DFT results

monoclinic AsO₁₀P₄Ta (space group Pc, monoclinic) by MACE-MPA-0 (machine-learned potential) → ΔHf -1.8 eV/atom
hexagonal CoNiSSe (space group P-6m2, hexagonal) by PBEsol (remark: doubtful: it includes the strain energy of another functional's geometry) → ΔHf -0.3 eV/atom
rhombohedral Al₃GaO₈Zn₂ (space group R-3m, rhombohedral) by PBEsol → ΔHf -2.5 eV/atom
Co3Ag3Sn2 (space group R3m) by PBE → ΔHf 0.3 eV/atom
BaCaTi2O6 (space group Pm) by SevenNet-l3i5 (machine-learned potential) (remark: doubtful) → ΔHf -3.1 eV/atom
BiS₃Sb, sheet by MACE-MPA-0 (machine-learned potential) → ΔHf -0.3 eV/atom
Sc4Pt5Ni2Ge2 (space group Pbam) by PBE → ΔHf -0.9 eV/atom
trigonal AsIn₃NP (space group P3m1, trigonal) by revTPSS (remark: doubtful: it includes the strain energy of another functional's geometry) → ΔHf 0.1 eV/atom
Al4HfTiO10 (space group Amm2) by MACE-MPA-0+D3(BJ) (machine-learned potential) → ΔHf -3.3 eV/atom
tetragonal CdMg₂Se₄Zn (space group P4mm, tetragonal) by PBE → ΔHf -0.8 eV/atom
HfZr3Si4Se4 (space group I4mm) by MACE-MPA-0 (machine-learned potential) (remark: doubtful: it relaxed to a cell whose proportions differ from the given one's by over 8%) → ΔHf -1.1 eV/atom
CsGe (space group Cmcm) by SevenNet-0 (machine-learned potential) → ΔHf -0.2 eV/atom